Calculated properties

* Ga<sub>8</sub>N<sub>5</sub>P<sub>3</sub> in P3m1: DFT-HSE06 cell volume per atom 14 Å^3/atom